Simulation summary

When B₃P₃N₈ (#159) is calculated with hybrid DFT (HSE06), the calculated minimum direct energy gap is 3.21 eV, the theoretical density is 3.41 g/cm3 and the decomposition energy (negative if stable) is 137 meV per atom.

When Fe₆ScGa₂Ir₃O₁₈ (#162) is calculated with hybrid DFT (HSE06), the calculated minimum direct energy gap is 1.20 eV.

We ran DFT (r2SCAN) on LaInO₃ (#12) and found that its calculated minimum direct energy gap is 2.89 eV.

We ran DFT (r2SCAN) on Tl₃LuMg₂Cd₄Zn₆Sc₂S₁₈ (#164) (no spin) and found that its calculated minimum direct energy gap is 1.60 eV.

We ran hybrid DFT (HSE06) on ZnGe(NH₃)₂(S₄)S₂ (#24) and found that its calculated minimum direct energy gap is 3.89 eV, its theoretical density is 1.34 g/cm3 and its decomposition energy (negative if stable) is 17 meV per atom.

When ZnCO₃·5H₂O (#2) is calculated with hybrid DFT (HSE06), the calculated minimum direct energy gap is 6.19 eV.

When Ni3TiO5 (R-3m) is calculated with r2SCAN+U, the calculated minimum direct energy gap is 3.28 eV.

When RuNbO₅ (#2) is calculated with HSE06+D3, the calculated minimum direct energy gap is 1.87 eV and the theoretical density is 5.92 g/cm3.